Task: estimate the r²SCAN+rVV10 result for a free-standing (011) slab of polar orthorhombic (Pca21) Hf0.5Zr0.5O2 with 8 cation layers (polar axis c, Hf and Zr in alternate planes, in-plane lattice relaxed, with areas as cut, bare, faces named by its polarization as cut) (remark: not checked against measurements; the film left that phase as it relaxed, and what it became depends on the search).
Answer: average cation Bader charge in cation layer 1 (counted from the positive polar surface) 2.62 e, average cation Bader charge in cation layer 2 (counted from the positive polar surface) 2.63 e, average cation Bader charge in cation layer 3 (counted from the positive polar surface) 2.64 e, average cation Bader charge in cation layer 4 (counted from the positive polar surface) 2.65 e, average cation Bader charge in cation layer 5 (counted from the positive polar surface) 2.65 e and average cation Bader charge in cation layer 6 (counted from the positive polar surface) 2.64 e